Simulation summary

When hexagonal NbRu$_3$ [P6$_3$/mmc] is calculated with PBEsol, the volume per atom is 14.3 Å³/atom. We ran PET-OMAD-S (machine-learned potential) on Al2SeS [Cmmm] (3 + 3 superlattice) and found that its volume per atom is 18.4 Å³/atom. We ran PBEsol on TaNbMn2Fe2 [Pmma] (2 + 2 superlattice) and found that its volume per atom is 12.5 Å³/atom. When tetragonal KBrF [I4/mmm] is calculated with HSE06, the volume per atom is 24.6 Å³/atom. We ran MACE-MPA-0 (machine-learned potential) on orthorhombic VWNi$_8$ [Pmmn] (m/n superlattice, m = 2, n = 2) and found that its volume per atom is 11.6 Å³/atom. When trigonal ordered Ba$_{0.5}$Sr$_{0.5}$At$_2$ [P$\bar{3}$m1] (m/n superlattice, m = 1, n = 1) is calculated with rev-vdW-DF2, the volume per atom is 51.0 Å³/atom. We ran Stillinger-Weber (force field) on trigonal Cd$_2$Hg$_2$SeTe$_3$ [P3m1] (m/n superlattice, m = 2, n = 2) and found that its volume per atom is 32.2 Å³/atom. When monoclinic TiGeO$_4$ [P2$_1$] (m/n superlattice, m = 4, n = 4) is calculated with HSE06, the volume per atom is 18.8 Å³/atom.